Simulation summary

Calculations on TaNb2As (110) (space group I-4, No. 82) (d_slab = 14.5 Å) with r²SCAN yield a work function of 3.7 eV.
Calculations on K2AsOF5 (space group I4mm, No. 107) with OFR2 yield a volume of 15 Å³ per atom.
With HSE06, we obtain for Sc substituting for La in SrLaY2Co (space group P2/m) (1 in 6) a density of states within about 0.4 eV of the Fermi level of 0.898 states/eV per atom.
Calculations on the (110) surface of SnPtGe (space group F-43m) (8.8 Å film) with HISS (remark: doubtful) yield a work function of 4.7 eV.
With HSE06, we obtain for the (100) surface of Ga4NAs2Sb (space group I-42m) (5.5 Å film) a calculated band gap of 0.0 eV.
Calculations on vanadium replacing Ti (next to 1 S and 5 Se) in a sheet of Hf3Ti2S4Se6 (sublattice concentration 1/4) with r²SCAN yield a work function of 5.9 eV.
With CAM-B3LYP, we obtain for a neutral O interstitial in CsFeGaF6 (space group P312, No. 149) (calculated in a cell of 27 atoms) a calculated gap between filled and empty levels of 2.420 eV, a net spin moment of the cell of 14 μB and a largest spin moment on one atom of 4.272 μB.
Calculations on Hf2Zn3 (001) (space group Cmcm, No. 63) (d_slab = 4.2 Å) with PET-OMAD-S (machine-learned potential) yield a surface energy of 1.6 J/m².
With mBEEF, we obtain for CsICl6 (space group R-3m, No. 166) a calculated band gap of 2.7 eV.
Calculations on Ti2ZnO (001) (space group Cmcm, No. 63) (d_slab = 10.3 Å) with v2-sregTM yield a work function of 3.7 eV.
Calculations on the (001) surface of Co2Pd3Ni4 (space group C2/m) (11.0 Å film) with r²SCAN yield a surface energy of 2.0 J/m².
With r²SCAN, we obtain for Gd2Te3 (100) (space group Pnma, No. 62) (d_slab = 11.9 Å) a surface energy of 0.3 J/m².